DFT results

bromine transfer from adsorbed SiH3Br to the Si-terminated TiSi(210) surface (b < c < a setting) to form adsorbed SiH3 / rev-vdW-DF2 (remark: not checked against measurements) / energy of reaction with all species adsorbed separately -0.17 eV
gaseous AlH2(SiMe3)⁺, doublet, cation of: dihydrido(trimethylsilyl)aluminium / ωB97X-D3(BJ) / zero point energy (ZPE) 3.398 eV
gaseous AlMe(iBu), name: isobutyl(methyl)aluminium / binary-encounter-Bethe (BEB) theory on Hartree-Fock orbitals with an ωB97M-V threshold (remark: not checked against measurements) / ionization rate constant K_iz for Maxwellian electrons at T_e = 2 eV 1.1e-15 m³/s / ionization rate constant K_iz for Maxwellian electrons at T_e = 3 eV 5.8e-15 m³/s / ionization rate constant K_iz for Maxwellian electrons at T_e = 5 eV 2.9e-14 m³/s / ionization rate constant K_iz for Maxwellian electrons at T_e = 10 eV 1.3e-13 m³/s
CuS2 in Pnnm, r2SCAN structure, axes c < a < b / r2SCAN meta-GGA / (ρ₀λ)_a, constant mean free path 9.60 ×10⁻¹⁶ Ω m² / ρλ along the b axis at constant λ 15.0 ×10⁻¹⁶ Ω m² / ρλ along the c axis at constant λ 13.4 ×10⁻¹⁶ Ω m² / ρ×λ figure of merit (constant mean free path, from the isotropic average of the conductivity tensor) 12.2 ×10⁻¹⁶ Ω m²
Si(001)-(2×1) with all other surface sites capped by H, reaction PH3(g) → PH2* + H* (dissociative adsorption) at the two atoms of one dimer (bare Si and bare Si), 2.36 nm² cell / HSE06-D3(BJ)//r²SCAN+rVV10 with a CCSD(T) cluster correction (remark: r2SCAN+rVV10 missed its lab check on barriers) / activation energy from the adsorbed state 0.77 eV / transition-state energy relative to the separated reactants -0.26 eV / reverse barrier 2.21 eV
Rh6 cluster on freestanding monolayer MoS2 with one in 16 top S atoms missing, unreacted with the surface / GGA-PBEsol (remark: the same calculation in r2SCAN+rVV10 missed its lab check; rests on an intact structure that is metastable against reacting with the surface) / energy of the heaped or upright form less the flat-lying form 0.04 eV
α-quartz silicon(IV) oxide, defect pair of a boron atom occupying a silicon lattice site and a nitrogen atom occupying an oxygen lattice site, charge +1, C1 symmetry, atom: the defect's N, with 1 O, 1 B and 1 Si as neighbours / r2SCAN meta-GGA / ω_E (stiffest axis, all other atoms clamped) 920 cm^-1 / single-atom vibrational frequency along the axis of intermediate stiffness with all other atoms frozen 808 cm^-1 / lowest principal Einstein frequency of the atom with the rest of the lattice held fixed 432 cm^-1
Pca2₁ HfO2 with 6.25% Ce on the cation sites, clamped to the polar phase's (001) plane at 0% biaxial strain, in its own lowest orientation, one quasi-random Hf30Ce2O64 cell / HSE06 on r²SCAN+rVV10 geometries (remark: not checked against measurements) / film energy relative to the polar orthorhombic phase (Pca2_1) film 0.0 meV per formula unit
Cl-for-Cu substitution at the metastable Σ5 (310)[001] STGB of θ-CuAl2, one solute atom per 0.91 nm² / RPBE (remark: not checked against measurements; a lower structure may exist) / change in Griffith work of interfacial separation per solute atom (Rice-Wang, negative if embrittling), solute at the energetically preferred site on either fracture surface -2.03 eV
r-TiO2 (rutile phase), (110) film strained 25% of the way to the lattice of RhO2, space group Ima2, the ideal rutile cell's axes a ≤ b / GGA-PBEsol (remark: the same calculation in PBEsol on the r2SCAN+rVV10 structure missed its lab check; its symmetry isn't settled) / aa component of the electronic dielectric tensor 7.38 / clamped-ion permittivity along the b axis 7.38 / high-frequency dielectric constant along c 8.80
fluorine incorporated in place of oxygen in an amorphous InGaZnO4 network quenched at 3 kelvin per picosecond, at an O site originally bonded to Ga at 1.87 Å, Zn at 2.06 Å, In at 2.12 Å, Fermi level at the conduction band minimum, against ½F2 and ½O2 / HSE06 hybrid DFT (remark: a learned potential made the glass; not checked against measurements; one site in one model) / formation energy in charge state -1 0.43 eV
hydroxylated α-Al2O3(0001), with 15.3 bridging OH per nm², surface O atom (bonded to 2 Al, and to Si of the adsorbate; accepting an H bond from O; 0.1 Å above the adsorbate-free surface's top heavy atom) beside the adsorbed product of the step O-H* + SiH2(NHtBu)2 → O-SiH2(NHtBu)* + tBuNH2, coverage 0.73 per nm² / r²SCAN+rVV10 (remark: the product may have lower forms) / minimum O–Al bond length 1.84 angstrom / d_max(O–Al) 2.01 angstrom / r(O_surf–Si_ads) 1.63 angstrom / d(H···A) of the H-bond accepted from O 2.23 angstrom
amorphous In-Ga oxide (In:Ga = 1:5), O atom (neighbours Ga at 1.83 Å (which has 4 O), Ga at 1.85 Å (4 O), Ga at 1.98 Å (5 O)), defect-free, quenched sample 1 / r²SCAN ΔSCF (remark: not checked against measurements; a learned potential made the glass) / O 1s core-level shift (CLS) from the mean O binding energy in the pristine film 0.76 eV
amorphous In-Ga-Zn-O (In:Ga:Zn = 1:3:2), Zn atom (bonded to 4 O; 3.61 Å from the defect) at interstitial H (charge -1; as H on metal; nearest metals Ga at 1.5 Å, Zn at 2.5 Å, In at 2.5 Å, Ga at 3.0 Å and Zn at 3.4 Å) / HSE06 on r²SCAN geometries (remark: such values missed their lab check; a learned potential made the glass; usually not the lowest form at this charge; the sign means little, as η is near 1) / nuclear quadrupole coupling constant C_Q of ⁶⁷Zn 18.3 MHz
SiO2 on (111)-oriented Si (structure model 2), Si dangling bond (backed by three Si, a centre of the Pb family) near the interface, 1.6 Å into the Si from interface 1 / HSE06 hybrid DFT (remark: one site in one model; this method missed its lab check) / Fermi contact coupling of 29Si at the atom carrying the most spin, charge state 0 -277.1 MHz
pair of neutral Te and Tl atoms in vacuum, lowest electronic state found, relative to the separate atoms / scalar-relativistic r²SCAN (remark: not checked against measurements) / two-body interaction energy at 0.9 Å separation 574.3 eV / two-body interaction energy at 1 Å separation 364.4 eV / two-body interaction energy at 1.1 Å separation 232.4 eV